Computed values

BaCa2P2 (space group P-3m1); GGA-PBEsol; incompressibility: 43 GPa
La2InTe (space group Cmcm); r²SCAN; DOS within ~0.2 eV of EF: 0.659 states/eV per atom
Ba4Ga4Al3Si (space group I-42m); r²SCAN; D_calc: 4.647 g cm⁻³; mean NN distance: 2.924 Å; lattice parameter along the a axis: 6.368 Å; lattice parameter c: 16.52 Å; mean Al–neighbor distance (4 nearest neighbors): 2.713 Å; mean Si–neighbor distance (4 nearest neighbors): 2.703 Å
ScRuRhGa (space group F-43m); MS0; V/N: 14.8 Å^3/atom
4H-zinc sulfide (space group P63mc), +2.4% strain along [11-20], no Poisson relaxation; GGA-PBEsol; calculated minimum direct band gap: 1.991 eV; vs measured: unstrained ZnS (4H, P63mc): band gap = 3.85 eV
TaNbW2C3 (space group R3m); PET-MAD-S 1.6 (machine-learned potential); lowest optical phonon frequency at Γ (imaginary shown as negative): 60.25 cm⁻¹
CdZn2S2Se (space group C222), +1% (001) biaxial strain; HISS (remark: without LO-TO splitting); highest-frequency Γ mode without LO–TO splitting: 325 cm⁻¹
YScO4 (space group Cm), pressurized to 9 GPa; GGA-PBEsol; calculated minimum direct band gap: 3.736 eV